Simulation summary

Task: estimate the r²SCAN+rVV10 result for Sr₃PdCu in P2₁/m.
Answer: mean density of states in a window of roughly ±0.2 eV centred on EF 0.531 states/eV per atom

Q: What does PBEsol give for the (10-11) surface of Co2Sb3 in R-3c (5.2 Å film)?
A: The mean density of states in a window of roughly ±0.2 eV centred on EF is 1.149 states/eV per atom.

Task: estimate the HISS result for the (100) VRh₂Pt surface in Ama2 (d_slab = 8.6 Å).
Answer: mean density of states in a window of roughly ±0.2 eV centred on EF 0.547 states/eV per atom

Q: What does LDA give for the (100) LaRuGe surface in P4/nmm (d_slab = 12.9 Å)?
A: The mean density of states in a window of roughly ±0.2 eV centred on EF is 0.770 states/eV per atom.

Q: What does HSEsol give for the (110) HfCoNiIn surface in F-43m (d_slab = 4.4 Å)?
A: The mean density of states in a window of roughly ±0.2 eV centred on EF is 0.529 states/eV per atom, the spin polarization P close to the Fermi level is -35.50 % and the largest local magnetic moment (spin contribution) is 1.564 μB.

Q: What does HSE06 give for the (110) surface of NiCu3 in P4/mmm (8.8 Å film)?
A: The mean density of states in a window of roughly ±0.2 eV centred on EF is 0.328 states/eV per atom.

Task: estimate the PBEsol result for a slab model of the (100) surface of CaPd₂Sn (thickness ≈ 8 Å, indices referred to the ordered cell, Pb substituted for the outermost Sn).
Answer: mean density of states in a window of roughly ±0.2 eV centred on EF 0.564 states/eV per atom

Task: estimate the PBEsol result for the (110) MgSc₃Fe₂ surface in P4/mmm (d_slab = 11.0 Å).
Answer: mean density of states in a window of roughly ±0.2 eV centred on EF 1.117 states/eV per atom, spin polarization P close to the Fermi level -29.67 % and largest local magnetic moment (spin contribution) 1.867 μB